Simulation summary

| Compound | Space group | Method | Result | experiment |
|---|---|---|---|---|
| Co2F3 | R-3c | r²SCAN+U | formation energy -1.8 eV per atom | - |
| SrSbSe2F | P4/nmm | rev-vdW-DF2 | theoretical density 5.30 g/cc; energy above the convex hull of competing phases 2 meV per atom; N(E_F) 0.01 per eV per atom | - |
| orthorhombic HfNiGe | Pnma | DFT-r2SCAN | bulk elastic modulus 172 GPa | - |
| Mn2Fe3Ge2 | R3m | DFT-PBE | theoretical density 8.02 g/cc; energy above the convex hull of competing phases 47 meV per atom; E_coh 4.35 eV per atom; N(E_F) 0.56 per eV per atom | - |
| orthorhombic PbHfO₃ | Imma | DFT-PBE | theoretical density 10.10 g/cc; energy above the convex hull of competing phases 16 meV per atom; E_coh 6.24 eV per atom | - |
| rhombohedral MoSe₂ | - | r²SCAN+D4 | theoretical density 6.69 g/cc; energy above the convex hull of competing phases -237 meV per atom | MoSe2 (hexagonal, P63/mmc): density 6.9 g/cm³ (298 K) |
| hexagonal Ba₂ZrReO₆ | P6̄m2 | DFT-r2SCAN | maximum local moment m_max 1.05 μ_B; magnetization 0.00 T; energy by which FM order is favored over the best competing order -25 meV per magnetic atom | - |
| tetragonal KCaP | P4/nmm | HSEsol | average volume per atom 31 Å3/atom | - |
| hexagonal CsHgCl | P6₃/mmc | DFT-r2SCAN | average volume per atom 37 Å3/atom | - |
| monoclinic KNaAl₂S₄ | P2₁ | DFT-HSE06 | calculated minimum vertical gap between the valence and conduction bands 4.63 eV | - |
| CsO2 | Immm | r²SCAN+U | theoretical density 3.89 g/cc | CsO2 (tetragonal, I4/mmm): density 3.8 g/cm³ (X-ray density, powder X-ray diffraction) |
| tetragonal Fr₅I₃BrCl | P4mm | r²SCAN+rVV10 | magnetic moment per atom 0.0 μ_B/atom | - |
| tetragonal GdNi₂As₂ | P4/nmm | DFT-r2SCAN | theoretical density 8.78 g/cc; E_coh 4.66 eV per atom; N(E_F) 0.33 per eV per atom | - |
| cubic TlBiS₂ | Fd3̄m | DFT-PBE | formation energy -0.4 eV per atom | - |
| cubic ScHfRh₂ | Fm3̄m | DFT-r2SCAN | average volume per atom 17 Å3/atom | - |
| LiAc2TaO6 | P21/c | DFT-PBEsol | formation energy -3.2 eV per atom | - |
| tetragonal Au₃NbTe₄ | P4̄2m | DFT-HSE06 | calculated minimum vertical gap between the valence and conduction bands 0.44 eV | - |
| KNaZnSn | Pmmn | r²SCAN+rVV10 | magnetic moment per atom 0.0 μ_B/atom | - |
| hexagonal AcI₃ | P6₃/m | DFT-HSE06 | calculated band-gap energy 3.7 eV | - |
| monoclinic NOCl₂ | P2₁ | r²SCAN+D4 | average volume per atom 22 Å3/atom | - |
| orthorhombic Mg₃Mn₂FeGe₃ | Pmmn | DFT-r2SCAN | magnetic moment per atom 0.3 μ_B/atom | - |
| CdMn2OSe2 | I-4m2 | r²SCAN+rVV10 | average volume per atom 20 Å3/atom | - |
| triclinic Mn₄FeCr₃F₂₀ | P1̄ | r²SCAN+U | theoretical density 3.74 g/cc; energy above the convex hull of competing phases 24 meV per atom | - |
| orthorhombic Ba₂MgSb₂ | Ibam | r²SCAN+rVV10 | average volume per atom 37 Å3/atom | - |